DFT results

formula	space group	theory	N(E) within ~0.4 eV of EF [states/eV per atom]	spin polarization P close to the Fermi level [%]	largest single-site spin moment (m_max) [Bohr magnetons]
scandium zinc vanadium oxide (ScZnVO4)	No. 74	BEEF-vdW	0.327	99.09	1.775